DFT results

| Crystal | Space group | Case | Theory | Result |
|---|---|---|---|---|
| Ba2Mg0.25Zn0.75TeO6 | Fm-3m, No. 225 | random solid solution | r2SCAN meta-GGA | mixing enthalpy ΔH_mix -0.2 meV/atom; regular solution parameter Ω -0.011 eV per shared site; mass per unit volume 6.80 g cm⁻³; V/V_Vegard − 1 0.0 % |
| InLuO3 | Ia-3, No. 206 | random solid solution | r2SCAN meta-GGA | mixing enthalpy ΔH_mix 24.9 meV/atom; regular solution parameter Ω 0.249 eV per shared site; mass per unit volume 8.29 g cm⁻³; V/V_Vegard − 1 0.3 % |
| YGe1−xGax (x = 0.267) | Cmcm, No. 63 | random solid solution | r2SCAN meta-GGA | mixing enthalpy ΔH_mix -21.9 meV/atom; regular solution parameter Ω -0.224 eV per shared site; total spin moment per atom 0.00 μB/atom; mass per unit volume 5.80 g cm⁻³; V/V_Vegard − 1 -0.2 % |
| InxGa1−xP (x = 0.369) | F-43m, No. 216 | random solid solution | r²SCAN+rVV10 | mixing enthalpy ΔH_mix 20.8 meV/atom; regular solution parameter Ω 0.179 eV per shared site; mass per unit volume 4.44 g cm⁻³; V/V_Vegard − 1 -0.1 % |